Calculated properties

We ran r2SCAN on r2SCAN+rVV10 geometries on reacted AlCl (turned into AlClHO (with OH from the slab, on O and Si)) on low-cristobalite SiO₂ (101) facet terminated by single silanols at 4.9/nm² (at a coverage of 0.61/nm²) (remark: other products may be lower) and found that its shift of the vacuum level by the adsorbate (relative to the adsorbate-free surface) is 0.01 eV.